First-principles data

Task: estimate the r²SCAN result for an O atom (bonded to 1 In, 2 Ga and 1 Zn; to 1 In, 1 Ga and 1 Zn without the defect; 3.60 Å from the defect) at an O vacancy holding one H (charge -1; as H on metal; the missing O was bonded to 1 In, 1 Ga and 2 Zn; nearest metals Zn at 1.6 Å, Zn at 1.9 Å, Ga at 2.2 Å, In at 2.6 Å and Ga at 3.0 Å) in amorphous phase of InGaZnO4 (3 K/ps quench) (remark: such values missed their lab check; a learned potential made the glass; metals trap two of the electrons, and in HSE06 such forms are almost never as stable as charge +1).
Answer: oxygen-17 quadrupolar coupling C_Q -2.13 MHz and asymmetry parameter η of the electric field gradient tensor 0.47